Calculated properties

1. monoclinic KLiPu2Cl8 (space group P2/m): r2SCAN+U Pu spin moment magnitude (with SOC) 4.53 Bohr magnetons
2. rhombohedral Cu2MnSn3S8 (space group R-3m): DFT-r2SCAN Mn spin moment magnitude (with SOC) 4.30 Bohr magnetons
3. Li2PuF8 (space group C2/m): DFT-r2SCAN Pu spin moment magnitude (with SOC) 1.83 Bohr magnetons, total ms (with SOC) 1.89 μB per formula unit
4. Fr2TcBr6 (space group Fm-3m): r2SCAN+rVV10 Tc spin moment magnitude (with SOC) 2.20 Bohr magnetons